Compound & Symmetry & System & Theory & Remark & Result \\
\hline
B2 PdBe & - & r2SCAN lattice parameters and atomic positions & LAK & the lattice has imaginary phonons at 295 K in one or more functionals & specific Sharvin conductance, (001) plane 0.934 ×10¹⁵ S/m²; specific Sharvin conductance, (110) plane 0.920 ×10¹⁵ S/m²; specific Sharvin conductance, (111) plane 0.954 ×10¹⁵ S/m² \\
a-InGaZnO₄ obtained at a quenching rate of 3 K ps⁻¹ & - & In atom (bonded to 5 O at 2.08 to 2.39 Å), defect-free, melt-quenched sample 3 & r²SCAN & such values missed their lab check, which had only other elements; a learned potential made the glass & QCC C_Q for In-115 177 MHz; asymmetry η_Q of the quadrupole coupling tensor 0.81 \\
Sn(iPr)(NMe2)3 adsorbed on α-cristobalite SiO2(101) with 4.9 single silanols per nm² & - & coverage 0.61 per nm², intact & r²SCAN+rVV10 & at best metastable, as a reacted form is lower in r2SCAN+rVV10 & net Bader charge of the adsorbate 0.16 e; change in vacuum level on adsorption -0.67 eV \\
wurtzite-structure GaN containing 33.3 at.% magnesium and 16.7 at.% niobium relative to total cations & - & σ = 0, single SQS configuration, Ga₂₄Mg₁₆Nb₈N₄₈ & r²SCAN & not checked against measurements & c-axis longitudinal acoustic velocity with piezoelectric stiffening 6.79 km s⁻¹ \\
H-terminated Si(110) (apart from the reaction site) & - & band of the scissor of SiH2 bonded to two Si (one mode per cell) at the reacting site after the step Si2H6(g) → Si2H5* + H* (at two bonded surface atoms (bare Si and bare Si)), cell area 1.3 nm² & r²SCAN+rVV10 & not checked against measurements; this method's intensities are noisy on Si and Ge, and weak ones by twofold or more; the product may have lower forms & per-cell infrared absorption intensity for light polarized normal to the surface 5.5 km/mol \\
monoclinic HfO2 & P21/c & interstitial O, charge -1, spin 1/2, about C1 symmetry, nucleus: Hf with 7 O at 2.05 to 2.25 Å, 3.17 Å from the atom with the most spin & DD-PBE0 on HSE06 geometries & this charge is never the stable one & Voronoi atomic spin population ρ -0.006 electrons \\
an isolated pair of neutral F and Hf atoms & - & lowest electronic state found, spin-unrestricted & scalar-relativistic Hartree-Fock & unlike r2SCAN's & number of excess majority-spin electrons at a distance of 0.7 Å 3; number of excess majority-spin electrons at a distance of 0.8 Å 3 \\
amorphous mixed oxide of indium, gallium and zinc in the atomic proportions 3:1:2 & - & O atom (bonded to 2 In and 2 Zn; 2.57 Å from the defect) at an O vacancy holding one H (charge +1; as H on metal; the missing O was bonded to 3 In and 1 Zn; nearest metals Zn at 2.0 Å, In at 2.2 Å, In at 2.5 Å, In at 2.5 Å and In at 3.6 Å) & HSE06 on r²SCAN geometries & such values missed their lab check; a learned potential made the glass & C_Q(¹⁷O) -1.63 MHz \\
Co(0001) with adsorbed BH & - & - & rev-vdW-DF2 & this method missed its lab check & formation energy (reference species: BH₃(g), H₂(g)) -1.26 eV \\
pristine Cu(110) after an uptake of 2.8 Cl atoms nm⁻² & - & recoil ejection of Cl from the surface, outward normal impulse on an outermost chlorine atom bound to the surface via 2 copper neighbors, 0.72 nm² simulation cell at 0 K & PBEsol on r²SCAN geometries & the same calculation in r2SCAN missed its lab check on differences between elements' cohesive energies & unrelaxed removal energy of neutral Cl (all atoms fixed) 3.91 eV \\
Al2O3 & R-3c & corundum-type structure, in biaxial tension in (0001), equal strains in the plane, free along its normal & PBEsol & - & average biaxial true stress at 12% equibiaxial strain 44.6 GPa; average biaxial true stress at 14% equibiaxial strain 48.2 GPa \\
NH group replacing one S atom in a suspended 1T-SnS₂ monolayer & - & - & rev-vdW-DF2 & such values missed their lab check & (0/2+) CTL above the VBM -0.43 eV; (0/2+) CTL below the CBM 1.91 eV; (+2/0) charge transition level relative to the vacuum level -7.37 eV \\
neutral loss of AsH₃ on electron ionization of gaseous BCl₃(AsH₃) (products: BCl₃⁺ + AsH₃ + 2 e⁻) & - & - & PBE0-D3(BJ)//ωB97X-D3(BJ) & not checked against measurements & thermochemical threshold at 0 K 11.29 eV \\
wurtzite-structure Al₀.₇₅Sc₀.₂₅N with 25% of its cation sites occupied by Ga & - & σ = 0, single SQS configuration, Al₂₄Sc₁₂Ga₁₂N₄₈ & LDA & - & c-axis longitudinal acoustic velocity with piezoelectric stiffening 8.37 km s⁻¹ \\
Al at the Σ13 (31-40)[0001] symmetric tilt grain boundary in hcp Ru & - & substituting for Ru 2.2 Å from the boundary plane, one solute atom per 0.83 nm² & r²SCAN & this method missed its lab check & energy change on moving the solute from a substitutional site in bulk Ru to the segregation site -0.30 eV \\
Al-terminated θ-CuAl2(110) / 7 atomic planes of Ti-terminated rock-salt TiN(111) / Al-terminated θ-CuAl2(110) junction & - & written from the bottom layer up, lattice-matched with 7:19:7 surface cells, strains up to 1.8%, close-packed rows misoriented by 10° at the lower interface and 10° at the upper & r²SCAN & an idealized interface & layer spacing where the lower CuAl₂ slab meets TiN 2.11 Å; shortest Al–N interatomic distance at the lower CuAl₂/TiN interface 3.30 Å; shortest Al–Ti interatomic distance at the lower CuAl₂/TiN interface 2.56 Å; shortest Cu–N interatomic distance at the lower CuAl₂/TiN interface 3.34 Å; shortest Cu–Ti interatomic distance at the lower CuAl₂/TiN interface 2.49 Å \\
TiSi₂ & Cmcm, #63 & vacancy on the silicon sublattice & RPBE + transition-state theory with r²SCAN vibrations & the same calculation in r2SCAN missed its lab check on diffusion in compounds & log10(D_defect,a / cm² s⁻¹) at 300 °C -8.7 \\
wurtzite AlN with Zn on 4.17% of the cation sites and Si on 4.17% of the cation sites & - & stress-free, one quasi-random Al44Zn2Si2N48 cell & r²SCAN & - & c-axis longitudinal acoustic velocity with piezoelectric stiffening 10.99 km s⁻¹ \\
aqueous cleavage of the Si-Ge bond of Si(OSiH3)3-GeH3 (a cluster model of SiGe under its native oxide) by water & - & 3 additional explicit water molecules, pure water, associative mechanism & ωB97M-V/SMD//B3LYP-D4 & this method missed its lab check; ωB97M-V's barriers for Ge and SiGe are far above those from measured etch rates & effective activation Gibbs energy at 25 °C (maximum rise above the lowest preceding minimum, reactants included) 92.3 kJ mol⁻¹; log₁₀(k_TST/s⁻¹) per bond (pure H₂O, 25 °C) -3.4 \\
W(001)/orthorhombic Hf₀.₅Zr₀.₅O₂/W(001) stack & - & W atom (bonded to 1 O at 2.04 Å and 8 W at 2.60 to 3.27 Å; in the electrode's outer plane that the polarization points towards) in a stack & LAK ΔSCF on r²SCAN geometries & atoms' shifts narrowly missed their lab check; one small model of the interface & W 4f7/2 core-electron binding energy (CEBE) from the Fermi level, with one-line calibration to experiment 31.33 eV; W 4f core-level shift relative to the mean binding energy inside the electrode 0.32 eV \\
gas-phase dissociative ionization e⁻ + ReMe3 → ReMe2 + CH3⁺ + 2 e⁻ & - & - & CCSD(T)//ωB97X-D3(BJ) & not checked against measurements & thermochemical threshold at 0 K 12.35 eV \\
SiH3(NMe2) adsorbed on a free sheet of graphene & - & intact molecule, surface coverage 0.77 nm^-2 & r²SCAN+rVV10 & - & minimum nonbonded Si(ads)···C(surf) distance 3.50 Å; maximum change in Si–H bond length upon adsorption 0.013 Å \\
bixbyite In₂O₃ & - & indium-site antimony, charge-state-specific ground-state geometry & DD-r²SCAN & not checked against measurements & P_min (q = +2, E_F at VBM), lowest principal value of the elastic dipole tensor P_ij (P > 0 for expansion) -3.2 eV; P_2 (principal elastic dipole components ordered P_1 ≤ P_2 ≤ P_3, positive = expansive), q = +2, E_F = E_VBM -3.2 eV; largest principal value of the elastic dipole tensor in charge state +2 with the Fermi level at the VBM (positive for lattice expansion) 1.6 eV \\
aqueous acid–base equilibrium [NbOF₂(OH)(H₂O)₂] ⇌ H⁺ + [NbOF₂(OH)₂(H₂O)]⁻ & - & - & r²SCAN-D4/SMD//B3LYP-D4 with 12 explicit outer waters & the same calculation in ωB97M-V/SMD missed its lab check; the method's mean absolute error on like measurements is 2.6 log units & −log K_a at 25 °C 2.2 \\
bare RuAl(110) surface & - & surface Ru atom (bonded to 6 Al and 4 Ru, and to O of the adsorbate; 0.1 Å above the adsorbate-free surface's top heavy atom; one of 4 alike) beside intact adsorbed RuO4, surface coverage 1.00 nm⁻² & RPBE ΔSCF on r²SCAN+rVV10 geometries & its lab check passed, but had no case like this; partly dissociated, with a bond stretched by over 18%; at best metastable, as a reacted form is lower & Ru 3d5/2 chemical shift referenced to the substrate's own Ru 3d5/2 line 0.25 eV \\
polar orthorhombic (Pca21) HfO₂ with 12.5% Ce on the cation sites, the dopants filling adjacent cation planes in turn, normal to the a axis & - & free of stress, Hf₂₈Ce₄O₆₄ per cell, coherent 180° polarization switching through the tetragonal (t) phase & r²SCAN+rVV10 & the tetragonal structure is no minimum here, so the path may pass by others & mean anion displacement between the two polarization states, relative to the cations 0.564 Å; anion effective charge Z_eff averaged over its displacement -1.92 e \\
perovskite BaTiO₃:Ca (5 Ca_Ba per 8 f.u.) & - & Pmm2 structure, single quasi-random cell, no applied stress, pseudo-cubic axes a, b, c from shortest to longest & r²SCAN+rVV10 & not checked against measurements; the perovskite cell's tilts and polarity may come from its cation order; includes local shifts around the defects & average polar shift of Ti in the a direction 0.000 Å; mean Ti polar displacement along the b axis 0.000 Å; c component of the average Ti polar displacement 0.199 Å \\
gaseous GeMeCl & - & name: chloro(methyl)germanium & binary-encounter-Bethe (BEB) theory on Hartree-Fock orbitals with an ωB97M-V threshold & not checked against measurements & ionization rate constant K_iz for Maxwellian electrons at T_e = 2 eV 3.6e-16 m³/s; ionization rate constant K_iz for Maxwellian electrons at T_e = 3 eV 2.7e-15 m³/s; ionization rate constant K_iz for Maxwellian electrons at T_e = 5 eV 1.6e-14 m³/s; ionization rate constant K_iz for Maxwellian electrons at T_e = 10 eV 7.6e-14 m³/s \\
a-InGaZnO (In:Ga:Zn = 4:2:3) with one O atom replaced by N & - & parent site O, CN = 4: Zn (2.08 Å), In (2.11, 2.18, 2.21 Å) & r²SCAN & a learned potential made the glass; not checked against measurements, and a related check on crystals missed; the RPA puts such levels lower in energy; one site in one model & (−/+) CTL below the CBM 0.58 eV \\
gaseous ReBr3⁻ & - & sextet, anion of: rhenium tribromide & B2GP-PLYP-D3(BJ)//ωB97X-D3(BJ) & - & ΔE_elec (quartet − sextet) 0.18 eV \\
gaseous SH(OEt)⁺ & - & doublet, cation of: ethoxohydridosulfur & ωB97X-D3(BJ) & - & stockholder (Hirshfeld) charge on S 0.51 e; Hirshfeld atomic charge of the terminal H on the S centre 0.15 e; Hirshfeld charge on the ethoxy ligand 0.34 e; integrated spin density on the S atom (Hirshfeld partitioning) 0.63; Hirshfeld spin population ρ_spin of the single-atom H substituent on the central S 0.02; Hirshfeld (stockholder) spin population on the OCH₂CH₃ ligand 0.35 \\
a-WO₃ with 4.1 OH/nm² (W native oxide model) & - & reaction [C4H12NSi]H* + Hf(NMe2)4 → [C4H12NSi]Hf(NMe2)3* + HNMe2 (Hf(NMe2)4 = tetrakis(dimethylamido)hafnium) at a full inhibitor layer of bis(dimethylamino)dimethylsilane (bound by SiMe2(NMe2)2 + 2 H* → SiC4H13N* + C2H7N; 2.0 per nm²), 1.46 nm² supercell & rev-vdW-DF2//r²SCAN+rVV10 & not checked against measurements; a structure isn't fully relaxed; from a constrained structure, not a true saddle; one patch of a glass that a learned potential made; other bonds change too; the reference layer relaxed to a lower form & transition-state energy relative to the separated reactants 0.69 eV \\